Computed values

compound  space group  functional  remark  result
AuSe3SrY  Cmcm, #63  r2SCAN-L  -  harmonic mean of the directional hole effective masses 0.447 m0
BiPSb2Se4Te2  Cm, #8  r2SCAN+rVV10  doubtful: it includes the strain energy of another functional's geometry  energy relative to the composition-weighted average of SbBiTeSe2 and SbPTeSe2 in their Cm forms -6.333 meV atom⁻¹